DFT results

| Compound | Symmetry | System | Method | Remark | Result | observed |
|---|---|---|---|---|---|---|
| alpha-titanium carbosilicide | - | - | r2SCAN | - | theoretical density 4.51 g/cc; decomposition energy (negative if stable) -9 meV atom⁻¹; cohesive energy of the solid 6.59 eV/atom; DOS at the Fermi level 0.36 per eV per atom | density = 4.51 g/cm³ |
| monoclinic Hf1 O6 Sr2 Zr1 | P21/c | - | HSE06 | without LO-TO splitting | highest phonon wavenumber at q = 0 (without LO–TO splitting) 808 1/cm | - |
| rhombohedral Al2 C2 N1 O2 Sc3 | R-3m | - | r2SCAN | - | high-frequency dielectric constant 8.27; minimum optical vibrational frequency 122 1/cm; maximum zone-center phonon frequency with LO-TO splitting 778 1/cm; maximum refractive index n over all polarization directions 2.97; maximum principal-axis Born charge Z* for Sc 5.64 e | - |
| rhombohedral KSnCl3 (potassium tin trichloride) | R3c | - | r2SCAN | - | E_form -1.6 eV/atom | - |
| orthorhombic Ir1 Se3 Y1 | Cmcm | - | r2SCAN | - | total magnetic moment per atom 0.0 μ_B/atom | - |
| tetragonal Ge2 Pd1 Ta2 | I4/mmm | - | r2SCAN | - | volume 17 Å³/atom | - |
| Ge2SeS | Pmc21 | - | HSE06 | - | E_form -0.2 eV/atom | - |
| NbP | I41md | - | r²SCAN+rVV10 | - | volume 16 Å³/atom | - |
| monoclinic Ge2 S3 Se1 Sr2 | Cc | - | r2SCAN | - | E_form -1.4 eV/atom | - |
| CsZnAs | Cmce | - | r²SCAN+rVV10 | - | volume 32 Å³/atom | - |
| orthorhombic Cu3 Ga2 La1 | Cmmm | - | r2SCAN | - | total magnetic moment per atom 0.0 μ_B/atom | - |
| triclinic Cd3 La2 O12 Sn3 | P-1 | start: r²SCAN | G₀W₀@r²SCAN | - | lowest direct r2SCAN+G0W0 bandgap 3.01 eV; Eg,dir − Eg (G0W0 on r2SCAN) 0.00 eV | - |
| rhombohedral H2 I1 Lu3 O3 | R3m | - | r²SCAN with spin-orbit coupling | - | conduction-band-edge spin splitting calculated with r²SCAN 128 meV; r²SCAN VB-edge uniaxial spin fraction 50 %; VBM spin splitting (r2SCAN) 0.000 meV; r2SCAN-calculated Rashba SOC parameter α of the VB edge 0.09 eV Å; r2SCAN VBM valley splitting 0.000 meV | - |
| body-centered orthorhombic beryllium dihydride | - | temperature: 300 | Boltzmann equation in r²SCAN | - | average κL (r2SCAN, 300 K) 15.9 W m⁻¹ K⁻¹; κ_lat along the lowest-conductivity axis (T = 300 K, BTE, r²SCAN) 12.29 W m⁻¹ K⁻¹; ratio of maximum to minimum directional lattice thermal conductivity at 300 K from the Boltzmann transport equation with the r2SCAN functional 1.52; average frequency-normalised phonon linewidth at 300 K (Boltzmann transport, r2SCAN) 2.6 %; off-diagonal share of the lattice thermal conductivity at 300 K from r2SCAN Boltzmann transport 4 % | - |
| hexagonal C1 La3 Y2 | P63/mmc | - | r2SCAN | - | E_form -0.2 eV/atom | - |
| trigonal Cu1 S2 Sc1 | P3m1 | - | DD-r²SCANH with spin-orbit coupling | - | energy by which the lowest direct gap exceeds the band gap with the DD-r2SCANH functional 0.73 eV | - |